Computed values

SnTaO3 [C2, No. 5]; HSE; calculated electronic gap between occupied and empty levels: 0.100 eV
MgCdS2 [R3m]; r²SCAN; cell length a: 4.081 Å; c-axis lattice parameter: 40.00 Å
H-type lanthanum pyrosilicate, neutral Si vacancy (VSi) (site 1 of 4), 44-atom cell; r²SCAN (remark: doubtful); calculated electronic gap between occupied and empty levels: 0.761 eV
Rb4CdP2 [R-3m, No. 166]; GGA-PBEsol; reciprocal of the direction-averaged inverse hole effective mass: 1.872 mₑ; GH: 7.36 GPa; Young's modulus E in the Hill approximation: 19.09 GPa; elastic modulus C11: 27.25 GPa; elastic modulus C12: 10.11 GPa; elastic modulus C13: 7.56 GPa
TiTa6W5 [Immm]; PET-OMat-S (machine-learned potential); GH: 60.52 GPa; Young's modulus E in the Hill approximation: 166.2 GPa; Poisson's ratio (Hill): 0.373; polycrystalline longitudinal elastic wave velocity vl: 4.249 km s⁻¹; S-wave velocity of the polycrystalline material: 1.912 km s⁻¹; Debye temperature from elastic constants: 248.9 K
orthorhombic perovskite calcium iridate; GGA-PBEsol; formation enthalpy: -1.75 eV/atom
YAl3O6, (100) film, about 10 Å thick (on the ordered crystal's own axes); HISS; calculated E_gap: 4.86 eV
InCoSb [F-43m, No. 216], neutral In vacancy (VIn), 24-atom cell, from the pure elements; MS0 (remark: doubtful: it includes the strain energy of another functional's geometry); defect formation enthalpy ΔHf: 1.65 eV
Pt2AuCu9 [P4/mmm, No. 123], neutral Cu vacancy (VCu) (site 1 of 4), 48-atom cell, from the pure elements; r²SCAN; defect formation enthalpy ΔHf: 0.79 eV
ScTe4, (100) film, about 13 Å thick; r²SCAN; E_vac − E_VBM: 5.33 eV
MgP2 [Cmce], Te substituting for P (4-fold site), 1 in 24; GGA-PBEsol (remark: doubtful); substitutional energy: 1.27 eV
RbCrSe2 [R-3m], (11-20) surface, 3.8 Å film; optB88-vdW; maximum atom-resolved spin moment: 3.052 Bohr magnetons
Au2Al [Fm-3m, No. 225], (110) surface, 17.0 Å film; rev-vdW-DF2; vacuum work function: 4.92 eV
Co3Al4 [R3m, No. 160], (11-20) surface, 4.1 Å film; HSE; density of electronic states g(E) within roughly 0.2 eV on either side of the Fermi level: 0.220 states/eV per atom; spin polarization P close to the Fermi level: 43.25 %; maximum atom-resolved spin moment: 2.055 Bohr magnetons
Pt2CoPdNi4Si4 [I4mm, No. 107]; GGA-PBEsol; compression modulus: 227 GPa
BaSc2S3 [P-3m1]; SevenNet-0 (machine-learned potential); elastic modulus C44: 38.68 GPa; Poisson's ratio (Hill): 0.303; polycrystalline longitudinal elastic wave velocity vl: 5.143 km s⁻¹; S-wave velocity of the polycrystalline material: 2.736 km s⁻¹; Debye temperature from elastic constants: 324.0 K